First-principles data

alpha-TeO2 (P41212), K on Te's site | r²SCAN with HSE06 band edges (remark: such peaks were too low in GaN) | emission peak if radiative (electron capture at charge +1): 1.49 eV